low-density amorphous InGaZnO4 (5.53 g/cm³), O atom (bonded to 1 In, 1 Ga and 2 Zn; 3.17 Å from the defect) at an O vacancy (charge 0; the missing O was bonded to 2 In, 1 Ga and 1 Zn; nearest metals Zn at 1.5 Å, Ga at 1.6 Å, In at 2.3 Å, In at 2.6 Å and Zn at 3.8 Å); DFT (r2SCAN) (remark: not checked against measurements; a learned potential made the glass; with the core hole its sign may differ); initial-state chemical shift of the O 1s binding energy from its mean in the defect-free film: 0.04 eV; initial-state oxygen 1s core-electron binding energy minus that of the same atom without the defect: -0.16 eV